Calculated properties

At the LDA level, an atomically thin sheet of TiHfTe3Se shows a work function of 5.13 eV.
According to HSE06@PBE, Lu substituting for Y in LaYAl2O6 (R32) (1 in 4) has a theoretical widest gap near the Fermi level of 6.811 eV and a theoretical gap between filled and empty levels of 6.811 eV.